Calculated properties

We ran rVV10 on C4H6N6O3 in No. 15 (+1.2% isotropic strain within the (001) plane) (remark: doubtful) and found that its orientationally averaged effective hole mass (harmonic average) is 5.120 m₀.
We ran MS-B86bl on ZnTe (shear strain of +2.4% between the [110] and [001] directions) and found that its orientationally averaged effective hole mass (harmonic average) is 0.209 m₀, its ΔE vs. the undeformed cell is 1.894 meV per atom and its shearing stress (τ) is 0.743 GPa. In experiments on unstrained ZnTe (zinc blende, F-43m), the hole mass is 0.6 m_e (single value).
We ran PBEsol on Rb2KAu3Bi2 in No. 166 (shear strain of +4.5% between the [0001] and [11-20] directions) and found that its orientationally averaged effective hole mass (harmonic average) is 0.321 m₀, its ΔE vs. the undeformed cell is 1.578 meV per atom and its shearing stress (τ) is 0.352 GPa.
When Sn2BiSbS5 in No. 36 is calculated with r2SCAN (remark: doubtful: the gap is so narrow that the bands may be inverted), the orientationally averaged effective hole mass (harmonic average) is 1.487 m₀.
When wurtzite CdTe in P63mc (+0.8% biaxial strain in the (10-10) plane) is calculated with PBEsol, the orientationally averaged effective hole mass (harmonic average) is 0.172 m₀, the ΔE vs. the undeformed cell is 0.750 meV per atom and the mean in-plane normal stress in the tension-positive convention is 0.505 GPa. In the lab, unstrained CdTe (zincblende, F-43m) shows a hole mass of 0.63 m_e (300 K).
When PdSBr in No. 12 is calculated with LAK, the orientationally averaged effective hole mass (harmonic average) is 1.716 m₀.
We ran MVS on Ca2Ta2O7 in Fd-3m (+0.5% uniaxial strain along [110]) and found that its orientationally averaged effective hole mass (harmonic average) is 1.718 m₀.
When C10H15N3O8 in No. 1 is calculated with rVV10 (remark: doubtful), the orientationally averaged effective hole mass (harmonic average) is 5.217 m₀.
We ran vdW-DF2 on C4Br2F6Te in No. 15 (under an applied pressure of 1.5 GPa) and found that its orientationally averaged effective hole mass (harmonic average) is 1.805 m₀.
We ran r2SCAN+D3(BJ) on tetragonal CHN in I4mm (at 1 GPa) (remark: doubtful) and found that its orientationally averaged effective hole mass (harmonic average) is 2.299 m₀.
When CsRbNaAs in P63mc (at 1 GPa) is calculated with TASK (remark: doubtful), the orientationally averaged effective hole mass (harmonic average) is 1.663 m₀.
We ran rVV10 on ScOBr in No. 12 (keeping the ScOI lattice) (remark: doubtful) and found that its orientationally averaged effective hole mass (harmonic average) is 1.358 m₀.
When Ag2Mo2O7 in P-1 (+2% biaxial strain in the (100) plane, other dimensions held) is calculated with r2SCAN+rVV10 (remark: doubtful), the orientationally averaged effective hole mass (harmonic average) is 2.078 m₀.
We ran r2SCAN on ilmenite-type ZnSnO3 and found that its orientationally averaged effective hole mass (harmonic average) is 2.662 m₀.
We ran rev-vdW-DF2 on ZrMo2O8 in No. 164 (under an applied pressure of 6 GPa) (remark: doubtful) and found that its orientationally averaged effective hole mass (harmonic average) is 2.732 m₀.
When Pb3Mg2S4Se in No. 160 is calculated with SCAN, the orientationally averaged effective hole mass (harmonic average) is 0.227 m₀.
We ran WC on RbSc2TlSe4 in No. 187 and found that its orientationally averaged effective hole mass (harmonic average) is 0.512 m₀.
When CH3N3O2Se in No. 2 is calculated with r2SCAN+D3(BJ) (remark: doubtful), the orientationally averaged effective hole mass (harmonic average) is 3.727 m₀.
When Be2HgZnS4 in No. 8 is calculated with PBEsol, the orientationally averaged effective hole mass (harmonic average) is 0.482 m₀.
We ran r2SCAN+D3(BJ) on C10H12N2 in No. 14 (under an applied pressure of 1 GPa) and found that its orientationally averaged effective hole mass (harmonic average) is 1.720 m₀.
When AgAlGeO4 in No. 82 (+2.4% isotropic strain within the (001) plane) is calculated with r2SCAN (remark: doubtful), the orientationally averaged effective hole mass (harmonic average) is 5.360 m₀.
When AgC2N3 in No. 62 (+2.4% isotropic strain within the (100) plane) is calculated with r2SCAN (remark: doubtful), the orientationally averaged effective hole mass (harmonic average) is 1.264 m₀.
We ran PBEsol on chalcopyrite ZnSiAs2 in I-42d and found that its orientationally averaged effective hole mass (harmonic average) is 0.151 m₀.
We ran r2SCAN on K2Se5 in No. 12 (under an applied pressure of 2 GPa) and found that its orientationally averaged effective hole mass (harmonic average) is 0.390 m₀.
When monoclinic NiWO4 (biaxially strained by +2% in the (010) plane, cell otherwise fixed) is calculated with PBEsol (remark: doubtful), the orientationally averaged effective hole mass (harmonic average) is 2.465 m₀.
We ran PBEsol on In4AlP3As2 in I-4m2 and found that its orientationally averaged effective hole mass (harmonic average) is 0.112 m₀, its Voigt–Reuss–Hill shear modulus is 32.30 GPa, its E_VRH is 83.18 GPa, its C11 is 115.9 GPa and its C12 is 29.57 GPa.
We ran PBEsol on ScO2 in No. 12 and found that its orientationally averaged effective hole mass (harmonic average) is 1.993 m₀.
When Mg4WTe3O16 in No. 5 (biaxially strained by -3% in the (001) plane, cell otherwise fixed) is calculated with PBEsol (remark: doubtful), the orientationally averaged effective hole mass (harmonic average) is 7.047 m₀.
We ran SOGGA on Cu2SiSeS2 in No. 9 and found that its orientationally averaged effective hole mass (harmonic average) is 0.397 m₀.
When Mg4ZnS4Se in No. 1 is calculated with r2SCAN, the orientationally averaged effective hole mass (harmonic average) is 0.665 m₀.
We ran r2SCAN+D3(BJ) on C6H6IP in P21/m (at 2 GPa) and found that its orientationally averaged effective hole mass (harmonic average) is 1.627 m₀.
When In4AsP3S8Se8 in No. 5 is calculated with r2SCAN, the orientationally averaged effective hole mass (harmonic average) is 0.776 m₀.